r2SCAN+rVV10 run on wurtzite Al0.83Sc0.17N with O on 12.5% of the anion sites and compensating vacancies on 4.17% of the cation sites, stress-free, one quasi-random Al38Sc8N42O6 cell finished: average Bader charge of Al = 2.50 e, average Bader charge of Sc = 1.91 e, average Bader charge of N = -2.39 e, average Bader charge of O = -1.68 e
r2SCAN+rVV10 run on rock salt AlN with Zn on 2.08% of the cation sites and O on 2.08% of the anion sites, stress-free, one quasi-random Al47ZnN47O cell finished: average Bader charge of Al = 2.55 e, average Bader charge of Zn = 1.23 e, average Bader charge of N = -2.53 e, average Bader charge of O = -1.77 e
r2SCAN+rVV10 run on wurtzite AlN with oxygen substituted on 6.25% of anion sites and a compensating cation-vacancy concentration of 2.08% of cation sites, σ = 0, Al₄₇N₄₅O₃ supercell finished: average Bader charge of Al = 2.50 e, average Bader charge of N = -2.50 e, average Bader charge of O = -1.75 e
r2SCAN+rVV10 run on wurtzite AlN with Zn on 16.7% of the cation sites and Hf on 16.7% of the cation sites, (0001) film at 0% biaxial strain, one quasi-random Al32Zn8Hf8N48 cell finished: average Bader charge of Al = 2.50 e, average Bader charge of Zn = 1.09 e, average Bader charge of Hf = 2.33 e, average Bader charge of N = -2.23 e
r2SCAN+rVV10 run on cubic rocksalt (B1) AlN with boron and lutetium substituting 8.33% and 8.33% of the cations, respectively, zero stress, one Al₄₀B₄Lu₄N₄₈ special quasirandom structure (SQS) finished: average Bader charge of Al = 2.53 e, average Bader charge of Lu = 1.95 e, average Bader charge of B = 2.25 e, average Bader charge of N = -2.46 e
r2SCAN+rVV10 run on AlN (wurtzite), Mg content 8.33% and Si content 8.33% of cation sites, (0001) thin film under +3% biaxial strain, one quasirandom Al₄₀Mg₄Si₄N₄₈ supercell finished: average Bader charge of Al = 2.50 e, average Bader charge of Mg = 1.70 e, average Bader charge of Si = 3.12 e, average Bader charge of N = -2.48 e
r2SCAN+rVV10 run on polar orthorhombic ZrO₂ (space group 29) with cation-site Al at 6.25% and compensating O vacancies on 1.56% of the O sublattice, (001) thin film under +1% biaxial strain, one quasirandom Zr₃₀Al₂O₆₃ supercell finished: average Bader charge of Al = 2.59 e, average Bader charge of Zr = 2.69 e, average Bader charge of O = -1.36 e
r2SCAN+rVV10 run on zb-Al₀.₈₃Sc₀.₁₇N:Y with Y on 8.33% of cation sites, zero stress, one Al₃₆Sc₈Y₄N₄₈ special quasirandom structure (SQS) finished: average Bader charge of Al = 2.48 e, average Bader charge of Sc = 1.86 e, average Bader charge of Y = 1.95 e, average Bader charge of N = -2.33 e
r2SCAN+rVV10 run on rock salt AlN with Sc on 20.8% of the cation sites, stress-free, one quasi-random Al38Sc10N48 cell finished: average Bader charge of Al = 2.53 e, average Bader charge of Sc = 1.89 e, average Bader charge of N = -2.40 e
r2SCAN+rVV10 run on polar Pca2₁ HfO₂ with cation-site fractions of 6.25% Al and 6.25% Ta, (001) thin film under 0% biaxial strain, one quasirandom Hf₂₈Al₂Ta₂O₆₄ supercell finished: average Bader charge of Al = 2.60 e, average Bader charge of Hf = 2.73 e, average Bader charge of Ta = 3.04 e, average Bader charge of O = -1.37 e
r2SCAN+rVV10 run on wurtzite AlN with Ca on 8.33% of the cation sites and Zr on 8.33% of the cation sites, (0001) film at 0% biaxial strain, one quasi-random Al40Ca4Zr4N48 cell finished: average Bader charge of Al = 2.49 e, average Bader charge of Ca = 1.43 e, average Bader charge of Zr = 2.30 e, average Bader charge of N = -2.39 e
r2SCAN+rVV10 run on In-doped layered hexagonal AlN (33.3% of cation sites, layers held flat), εxx = εyy = -2% referred to the wurtzite phase's (0001) plane, one SQS realization, Al₃₂In₁₆N₄₈ finished: average Bader charge of Al = 2.50 e, average Bader charge of In = 1.59 e, average Bader charge of N = -2.19 e